DFT results

KHf₁₂B₁₆Bi₇ in Pm
functional: r2SCAN+rVV10, with faces that a learned potential relaxed and DFT didn't
E_form of a 5 nm particle from MLFF-relaxed slabs not re-relaxed in DFT: -0.647 eV atom⁻¹

ordered InSe₀.₅S₀.₅ in P3m1
functional: HSE06
calculated Eg: 1.05 eV

SnMgLi₂Se₄ in P2₁2₁2₁
functional: r2SCAN+rVV10
K0: 27 GPa

Ca₃Ba₂Si₂N₆ in C2/c
functional: DD-r2SCANH with spin-orbit coupling
calculated Eg: 3.36 eV